First-principles data

MACE-MPA-0 (machine-learned potential) run on orthorhombic Co6Pd2Sn3Sb (Pmm2) finished: lowest ω_opt(Γ) (< 0 if imaginary) = 38.82 1/cm
r²SCAN run on tetragonal CoAu3 (I4/mmm) (remark: not the ground state) finished: lowest ω_opt(Γ) (< 0 if imaginary) = 77.30 1/cm
SevenNet-0+D3(BJ) (machine-learned potential) run on triclinic C4H8N10O8 (P-1) finished: lowest ω_opt(Γ) (< 0 if imaginary) = 47.82 1/cm
PET-OMat-S (machine-learned potential) run on orthorhombic SrPb2Te3 (Immm) finished: lowest ω_opt(Γ) (< 0 if imaginary) = 23.07 1/cm
MACE-MPA-0 (machine-learned potential) run on tetragonal Pb5Bi2OSe (P4/mmm) finished: lowest ω_opt(Γ) (< 0 if imaginary) = -129.5 1/cm
SevenNet-l3i5 (machine-learned potential) run on tetragonal Ba2PtO2F2 (I4/mmm) finished: lowest ω_opt(Γ) (< 0 if imaginary) = -60.20 1/cm
SevenNet-0 (machine-learned potential) run on monoclinic La2IrGe (P21/m) (remark: doubtful: it relaxed to a cell whose proportions differ from the given one's by over 8%) finished: lowest ω_opt(Γ) (< 0 if imaginary) = 44.24 1/cm
GGA-PBEsol run on trigonal Cd4HgZnS6 (P3m1) finished: lowest ω_opt(Γ) (< 0 if imaginary) = 22.28 1/cm
LDA run on Pd2FeCo (Imm2) finished: lowest ω_opt(Γ) (< 0 if imaginary) = -52.25 1/cm
MACE-MPA-0+D3(BJ) (machine-learned potential) run on In2SnS (I-42d) finished: lowest ω_opt(Γ) (< 0 if imaginary) = 40.03 1/cm
PET-OMat-S (machine-learned potential) run on hexagonal CsNbS2 (P-6m2) finished: lowest ω_opt(Γ) (< 0 if imaginary) = 70.04 1/cm
GGA-PBEsol run on orthorhombic LaRuSi2 (Cmcm) finished: lowest ω_opt(Γ) (< 0 if imaginary) = 98.35 1/cm